Computed values

With SevenNet-l3i5 (machine-learned potential), we obtain for AlCuBaSi2 (I-4m2, tetragonal) ([001] axis strained by +1.6%, remaining dimensions unchanged) (remark: without LO-TO splitting) a highest Γ-point phonon frequency of 295 cm^-1. Calculations on ZnAu2SiS4 (Pmn21, orthorhombic) (-1.2% biaxial strain parallel to (001)) with HSE06 (remark: without LO-TO splitting) yield a highest Γ-point phonon frequency of 526 cm^-1. With r²SCAN+D4, we obtain for CuBC4N4 (P-43m, cubic) (biaxially strained by -2.4% in the (001) plane, cell otherwise fixed) (remark: without LO-TO splitting) a highest Γ-point phonon frequency of 2361 cm^-1. With r2SCAN, we obtain for LiIn2SbTe2 (I-4m2) (+0.75% biaxial strain in the (110) plane) (remark: without LO-TO splitting) a highest Γ-point phonon frequency of 307 cm^-1. With r2SCAN, we obtain for PdFe4Cr (F-43m, cubic) (remark: without LO-TO splitting) a highest Γ-point phonon frequency of 402 cm^-1. Calculations on HfSi2 (Cmcm, orthorhombic) (keeping the NbSi2 lattice) with r2SCAN (remark: without LO-TO splitting) yield a highest Γ-point phonon frequency of 505 cm^-1. Calculations on KSbS2 (C2/c, monoclinic) (under uniaxial strain of +0.75% in the [010] direction) with PBEsol (remark: without LO-TO splitting) yield a highest Γ-point phonon frequency of 322 cm^-1. With PET-OMAD-S (machine-learned potential), we obtain for Bi2In4Sr (C2/m, monoclinic) (remark: without LO-TO splitting) a highest Γ-point phonon frequency of 130 cm^-1. With r2SCAN, we obtain for Cu2AgPS4 (I-42m, tetragonal) (remark: without LO-TO splitting) a highest Γ-point phonon frequency of 476 cm^-1. Calculations on BiCdSrF (P4/nmm, tetragonal) (under uniaxial strain of +2% in the [110] direction) with PBEsol (remark: without LO-TO splitting) yield a highest Γ-point phonon frequency of 219 cm^-1. With HISS, we obtain for ordered Mg0.5Cd0.5SiP2 (I-4, tetragonal) (biaxially strained by +2.4% in the (001) plane, cell otherwise fixed) (remark: without LO-TO splitting) a highest Γ-point phonon frequency of 483 cm^-1. Calculations on ZrSSe (P21/m, monoclinic) (-1.5% biaxial strain parallel to (100)) with rVV10 (remark: without LO-TO splitting) yield a highest Γ-point phonon frequency of 309 cm^-1.